First-principles data

H2 adsorbed on the clean Ir(111) surface, coverage 0.98 per nm², intact
functional: r2SCAN+rVV10
remark: this method missed its lab check; at best metastable, as a reacted form is lower in r2SCAN+rVV10
E_slab+ads − E_slab − E_ads,free: -0.06 eV

NH2/monoclinic HfO2(-111) adsorption system, bare surface, coverage 0.76 per nm², intact
functional: ωB97M-V//r2SCAN+rVV10
remark: not checked against measurements
E_slab+ads − E_slab − E_ads,free: -1.26 eV

MoOCl4 adsorbed on an amorphous SiO2 surface with 2.1 –OTMS and 2.1 OH per nm², coverage 0.69 per nm², intact
functional: ωB97M-V//r2SCAN+rVV10
remark: not checked against measurements; one small patch, and a learned potential made the glass; the surface is metastable, as it has a lower form
E_slab+ads − E_slab − E_ads,free: -0.65 eV

EtSH adsorbed on Si(111), with one Cl on each top Si atom, coverage 0.87 per nm², intact
functional: ωB97M-V//r2SCAN+rVV10
remark: not checked against measurements
E_slab+ads − E_slab − E_ads,free: -0.28 eV

Mo(NtBu)2(NMe2)2 adsorbed on amorphous Si3N4 with 4.3 NH2 and 4.3 NH per nm², coverage 0.43 per nm², intact
functional: ωB97M-V//r2SCAN+rVV10
remark: not checked against measurements; partly dissociated, with a bond stretched by over 18%; one small patch, and a learned potential made the glass; the surface is metastable, as it has a lower form; a bond of the surface opens
E_slab+ads − E_slab − E_ads,free: -1.39 eV

BH3 adsorbed on the clean Rh(111) surface, coverage 1.01 per nm², intact
functional: RPBE
remark: the same calculation in r2SCAN+rVV10 missed its lab check; counts from the monomer, though the vapour can be largely dimers
E_slab+ads − E_slab − E_ads,free: -2.12 eV

SiH3(NiPr2) on unpassivated AlN(10-10), coverage 1.08 per nm², intact
functional: ωB97M-V//r2SCAN+rVV10
remark: not checked against measurements; at best metastable, as a reacted form is lower in r2SCAN+rVV10
E_slab+ads − E_slab − E_ads,free: -1.80 eV

SiMe3Cl adsorbed on amorphous Si2N2O with 1.7 NH2, 3.4 OH and 3.4 NH per nm², coverage 0.85 per nm², intact
functional: RPBE-D3//r2SCAN+rVV10
remark: not checked against measurements; one small patch, and a learned potential made the glass; the surface is metastable, as it has a lower form
E_slab+ads − E_slab − E_ads,free: -0.59 eV

TiCl4 on fluorinated m-ZrO2(001) (7.5 bridging F/nm²), coverage 0.93 per nm², intact
functional: r2SCAN+rVV10
remark: not checked against measurements
E_slab+ads − E_slab − E_ads,free: -1.95 eV

MoOCl4 adsorbed on Mo(110) precovered with 10.7 NH per nm², 1.12 nm² cell
functional: RPBE//rev-vdW-DF2
remark: the same calculation in rev-vdW-DF2 missed its lab check on clean surfaces; the layer rearranges into a higher form than its reference, and a lower one may exist
chemisorption or physisorption energy (negative if bound): -1.15 eV

HfCl4 adsorbed on fluorinated hexagonal La2O3(0001), with 15.0 F per nm², coverage 0.83 per nm², intact
functional: RPBE-D3//r2SCAN+rVV10
remark: not checked against measurements; one of several forms of this termination; the surface is metastable, as it has a lower form; a bond of the surface opens
E_slab+ads − E_slab − E_ads,free: -1.08 eV

TiF4 adsorbed on the amorphous Al2O3 surface carrying 7.2 OH per square nanometre, coverage 0.90 per nm², intact
functional: ωB97M-V//r2SCAN+rVV10
remark: not checked against measurements; partly dissociated, with a bond stretched by over 18%; one small patch, and a learned potential made the glass; the surface is metastable, as it has a lower form; a bond of the surface opens
E_slab+ads − E_slab − E_ads,free: -1.78 eV

CF3COOH adsorbed on the clean Co(0001) surface, coverage 1.19 per nm², intact
functional: rev-vdW-DF2
remark: the same calculation in r2SCAN+rVV10 missed its lab check
E_slab+ads − E_slab − E_ads,free: -0.71 eV

SO2 on unpassivated TiN(100), coverage 0.86 per nm², intact
functional: r2SCAN+rVV10
remark: this method missed its lab check
E_slab+ads − E_slab − E_ads,free: -2.99 eV

SiH4 adsorbed on hydroxylated tetragonal SrTiO3(001), SrO-ended, with 3.3 OH that bridge two Sr and 3.3 lattice OH per nm², coverage 0.83 per nm², intact
functional: rev-vdW-DF2//r2SCAN+rVV10
remark: not checked against measurements; the real surface's reconstruction is left out; the surface is metastable, as it has a lower form
E_slab+ads − E_slab − E_ads,free: -0.90 eV

adsorbed CH3CH2CH2CH3 on Si-terminated CoSi2(111)
functional: rev-vdW-DF2
remark: this method missed its lab check
chemisorption or physisorption energy (negative if bound): -0.36 eV
formation energy (reference species: CH4(g), H2(g)): 1.59 eV

pyridine adsorbed on Si0.5Ge0.5(100)-(2×1), with one Cl on each dimer atom, coverage 0.82 per nm², intact
functional: RPBE-D3//r2SCAN+rVV10
remark: not checked against measurements; one random arrangement of the alloy; a bond of the surface opens
E_slab+ads − E_slab − E_ads,free: -0.25 eV

H2S adsorbed on graphite(0001), coverage 0.77 per nm², intact
functional: RPA@PBEsol//r2SCAN+rVV10
E_slab+ads − E_slab − E_ads,free: -0.15 eV

SiH(NMe2)3 adsorbed on hydroxylated anatase TiO2(001), with 4.7 terminal OH per nm², coverage 0.78 per nm², intact
functional: rev-vdW-DF2//r2SCAN+rVV10
remark: not checked against measurements; the real surface's reconstruction is left out; at best metastable, as a reacted form is lower in r2SCAN+rVV10
E_slab+ads − E_slab − E_ads,free: -0.78 eV

H2 adsorbed on the Ru (10-11) facet
functional: RPBE//rev-vdW-DF2
remark: the same calculation in rev-vdW-DF2 missed its lab check; some starts fell apart, so it may be short-lived
chemisorption or physisorption energy (negative if bound): -0.32 eV

CH3F adsorbed on Al-terminated γ-TiAl(110)
functional: rev-vdW-DF2
remark: this method missed its lab check
chemisorption or physisorption energy (negative if bound): -0.27 eV
formation energy (gas-phase references: CH4, HF, H2): 0.84 eV

CH2NH adsorbate on the mixed molybdenum/nitrogen termination of beta-Mo2N(001)
functional: optB88-vdW//rev-vdW-DF2
remark: the same calculation in rev-vdW-DF2 missed its lab check
chemisorption or physisorption energy (negative if bound): -2.45 eV
formation energy (gas-phase references: CH4, NH3, H2): -0.10 eV

CH2CHCHO adsorbed on the Cu (111) facet
functional: optB88-vdW//rev-vdW-DF2
remark: the same calculation in rev-vdW-DF2 missed its lab check
chemisorption or physisorption energy (negative if bound): -0.80 eV
formation energy (gas-phase references: CH4, H2O, H2): 3.68 eV

SiF4 on the bare (001) surface of TiSi2 in the C54 structure, coverage 0.64 per nm², intact
functional: optB88-vdW
remark: not checked against measurements; the thin slab distorts; the surface is metastable, as it has a lower form; a bond of the surface opens
E_slab+ads − E_slab − E_ads,free: -1.53 eV